According to DFT (r2SCAN), the (20-1) surface of Mo3MnB4 (Pm) has a surface energy of 3.0 J/m^2.